First-principles data

At the hybrid DFT (HSE06) level, an Al atom (bonded to 4 O at 1.82 to 2.01 Å and 1 As at 2.50 Å; 1.3 Å into the amorphous Al2O3 from the interface) in a stack of Al2O3 on the As-terminated (001) face of In0.5Ga0.5As (remark: one small model of the interface; the alloy is an ordered stand-in) shows an intrinsic-atomic-orbital (IAO) charge of Al (ground state) of 1.13 e.
At the hybrid DFT (HSE06) level, an Al atom (bonded to 4 O at 1.76 to 1.85 Å; 4.3 Å into the amorphous Al2O3 from the interface) in a stack of amorphous Al2O3 on bixbyite In2O3(001) (remark: one small model of the interface) shows an intrinsic-atomic-orbital (IAO) charge of Al (ground state) of 1.36 e.
According to hybrid DFT (HSE06), an Al atom (bonded to 5 O at 1.70 to 2.14 Å; 0.1 Å into the amorphous Al2O3 from the interface) in a stack of amorphous Al2O3 on amorphous SiO2 (remark: one small model of the interface) has an intrinsic-atomic-orbital (IAO) charge of Al (ground state) of 1.35 e.
According to hybrid DFT (HSE06), an Al atom (bonded to 4 O at 1.86 to 2.05 Å; 1.7 Å from the defect's centre; 4.1 Å into the amorphous Al2O3 from the interface at the Ga face (0001) of GaN) at an O vacancy (charge 0; 3.6 Å into the amorphous Al2O3 from the interface at the Ga face (0001) of GaN) in a stack of Al2O3 on GaN(0001) (remark: one small model of the interface; the glass has partly ordered) has an intrinsic-atomic-orbital (IAO) charge of Al (ground state) of 0.86 e.
According to HSE06 on HSE06+D3(BJ) geometries, an Al atom (bonded to 4 O at 1.71 to 1.93 Å; 2.0 Å into the amorphous Al2O3 from the interface) in a stack of amorphous Al2O3 on the (001) surface of SnO (remark: one small model of the interface) has an intrinsic-atomic-orbital (IAO) charge of Al (ground state) of 1.33 e.
According to HSE06 on HSE06+D3(BJ) geometries, an Al atom (bonded to 5 O at 1.77 to 2.01 Å; 4.8 Å into the amorphous Al2O3 from the interface) in a stack of Al2O3 (amorphous) on MoS2 (monolayer) (remark: one small model of the interface) has an intrinsic-atomic-orbital (IAO) charge of Al (ground state) of 1.34 e.
According to hybrid DFT (HSE06), an Al atom (bonded to 5 O at 1.79 to 1.91 Å; 5.3 Å into the amorphous Al2O3 from the interface) in a stack of Al2O3 on In-terminated InAs(001) (remark: one small model of the interface) has an intrinsic-atomic-orbital (IAO) charge of Al (ground state) of 1.34 e.
At the hybrid DFT (HSE06) level, an Al atom (bonded to 4 As at 2.45 Å; 6.4 Å into the Al0.25Ga0.75As from the interface) in a stack of Al0.25Ga0.75As/GaAs(001) with the Al0.25Ga0.75As coherently strained to the substrate (remark: one small model of the interface; the alloy is an ordered stand-in) shows an intrinsic-atomic-orbital (IAO) charge of Al (ground state) of 0.31 e.
According to hybrid DFT (HSE06), an Al atom (bonded to 4 O at 1.71 to 1.78 Å; 0.2 Å into the amorphous Al2O3 from the interface) in a stack of amorphous ZrO2 on amorphous Al2O3 (remark: one small model of the interface) has an intrinsic-atomic-orbital (IAO) charge of Al (ground state) of 1.28 e.
According to hybrid DFT (HSE06), an Al atom (bonded to 4 O at 1.78 to 1.83 Å; 2.2 Å from the defect's centre; 1.2 Å into the amorphous Al2O3 from the interface) at an O vacancy (charge +2; 0.4 Å into the amorphous Al2O3 from the interface) in a stack of amorphous Al2O3 on an amorphous InGaZnO4 substrate (remark: one small model of the interface; includes a wider rearrangement of the stack; atoms move off their sites) has an intrinsic-atomic-orbital (IAO) charge of Al (ground state) of 1.28 e.
According to hybrid DFT (HSE06), an Al atom (bonded to 4 O at 1.69 to 1.82 Å; 1.2 Å into the amorphous Al2O3 from the interface) in a stack of amorphous Al2O3 on an amorphous Si3N4 substrate (remark: one small model of the interface) has an intrinsic-atomic-orbital (IAO) charge of Al (ground state) of 1.37 e.
At the hybrid DFT (HSE06) level, an Al atom (bonded to 5 O at 1.83 to 1.96 Å; 1.6 Å from the defect's centre; 0.1 Å into the amorphous HfO2 from the interface) at an O vacancy (charge +2; 1.7 Å into the amorphous HfO2 from the interface) in a stack of amorphous HfO2 on an amorphous Al2O3 substrate (remark: one small model of the interface; includes a wider rearrangement of the stack) shows an intrinsic-atomic-orbital (IAO) charge of Al (ground state) of 1.27 e.
According to hybrid DFT (HSE06), an Al atom (bonded to 6 O at 1.79 to 2.15 Å; 0.7 Å into the amorphous Al2O3 from the interface) in a stack of orthorhombic Hf0.5Zr0.5O2(100) film on an amorphous Al2O3 substrate (remark: one small model of the interface; the alloy is an ordered stand-in) has an intrinsic-atomic-orbital (IAO) charge of Al (ground state) of 1.20 e.
At the hybrid DFT (HSE06) level, an Al atom (bonded to 3 N at 1.84 Å; 0.0 Å from the defect's centre; 1.2 Å into the Al0.25Ga0.75N from the interface at the metal face (0001) of Al0.25Ga0.75N) at an Al dangling bond (backed by three N) (charge +1; 1.2 Å into the Al0.25Ga0.75N from the interface at the metal face (0001) of Al0.25Ga0.75N) in a stack of polar-oriented Al0.25Ga0.75N with Si3N4 overlayers (remark: one small model of the interface) shows an intrinsic-atomic-orbital (IAO) charge of Al (ground state) of 1.14 e.
According to HSE06 on HSE06+D3(BJ) geometries, an Al atom (bonded to 6 O at 1.84 to 2.07 Å; 5.1 Å into the amorphous Al2O3 from the interface) in a stack of Al2O3 (amorphous) on WSe2 (monolayer) (remark: one small model of the interface) has an intrinsic-atomic-orbital (IAO) charge of Al (ground state) of 1.27 e.
At the hybrid DFT (HSE06) level, an Al atom (bonded to 2 O at 1.78 to 1.87 Å and 2 N at 1.79 to 1.85 Å; 1.7 Å from the defect's centre; 0.7 Å into the amorphous Al2O3 from the interface at the N face (000-1) of Al0.25Ga0.75N) at an O vacancy (charge 0; 1.1 Å into the amorphous Al2O3 from the interface at the N face (000-1) of Al0.25Ga0.75N) in a stack of Al2O3 on (0001)-oriented Al0.25Ga0.75N (remark: one small model of the interface; the glass has partly ordered; atoms move off their sites) shows an intrinsic-atomic-orbital (IAO) charge of Al (ground state) of 1.18 e.
According to hybrid DFT (HSE06), an Al atom (bonded to 4 O at 1.72 to 1.78 Å; 5.6 Å into the amorphous Al2O3 from the interface) in a stack of Al2O3/Ge(001) interface (remark: one small model of the interface) has an intrinsic-atomic-orbital (IAO) charge of Al (ground state) of 1.33 e.
According to hybrid DFT (HSE06), an Al atom (bonded to 5 O at 1.82 to 1.97 Å; 2.6 Å from the defect's centre; 1.9 Å into the amorphous Al2O3 from the interface) at interstitial H (charge +1; 1.1 Å into the amorphous Al2O3 from the interface) in a stack of amorphous Al2O3 on an amorphous InGaZn4O7 substrate (remark: one small model of the interface) has an intrinsic-atomic-orbital (IAO) charge of Al (ground state) of 1.31 e.
According to hybrid DFT (HSE06), an Al atom (bonded to 4 O at 1.75 to 1.87 Å; 0.7 Å into the amorphous Al2O3 from the SiO2/Al2O3 interface nearest the channel's lower face) in a stack of Al2O3/SiO2 on Si(001) (remark: one small model of the interface) has an intrinsic-atomic-orbital (IAO) charge of Al (ground state) of 1.39 e.
At the hybrid DFT (HSE06) level, an Al atom (bonded to 4 O at 1.79 to 1.99 Å and 1 N at 1.99 Å; 1.0 Å into the amorphous Al2SiO5 from the interface at the N face (000-1) of GaN) in a stack of Al2SiO5 on (0001)-oriented GaN (remark: one small model of the interface) shows an intrinsic-atomic-orbital (IAO) charge of Al (ground state) of 1.25 e.
At the hybrid DFT (HSE06) level, an Al atom (bonded to 4 O at 1.67 to 1.83 Å; 1.6 Å into the amorphous Al2O3 from the interface) in a stack of Al2O3 on Si(001) (remark: one small model of the interface) shows an intrinsic-atomic-orbital (IAO) charge of Al (ground state) of 1.36 e.
At the hybrid DFT (HSE06) level, an Al atom (bonded to 4 As at 2.48 Å; 6.6 Å into the In0.5Al0.5As from the interface) in a stack of pseudomorphic In0.5Al0.5As on In0.5Ga0.5As(001) (remark: one small model of the interface; the alloy is an ordered stand-in) shows an intrinsic-atomic-orbital (IAO) charge of Al (ground state) of 0.34 e.
According to hybrid DFT (HSE06), an Al atom (bonded to 4 N at 1.89 to 1.91 Å; 3.4 Å from the defect's centre; 4.2 Å into the Al0.25Ga0.75N from the interface at the Ga face (0001) of GaN) at interstitial H (charge +1; 5.4 Å into the Al0.25Ga0.75N from the interface at the Ga face (0001) of GaN) in a stack of Al0.25Ga0.75N/GaN(0001) with the Al0.25Ga0.75N coherently strained to the substrate (remark: one small model of the interface; the alloy is an ordered stand-in) has an intrinsic-atomic-orbital (IAO) charge of Al (ground state) of 1.09 e.
According to hybrid DFT (HSE06), an Al atom (bonded to 5 O at 1.86 to 1.94 Å and 1 As at 2.79 Å; 1.8 Å into the amorphous Al2O3 from the interface) in a stack of Al2O3 on the As-terminated (001) face of GaAs (remark: one small model of the interface) has an intrinsic-atomic-orbital (IAO) charge of Al (ground state) of 1.18 e.
According to hybrid DFT (HSE06), an Al atom (bonded to 5 O at 1.81 to 1.99 Å; 4.9 Å into the amorphous Al2O3 from the interface) in a stack of amorphous Al2O3 on amorphous In3GaZn2O8 (remark: one small model of the interface) has an intrinsic-atomic-orbital (IAO) charge of Al (ground state) of 1.32 e.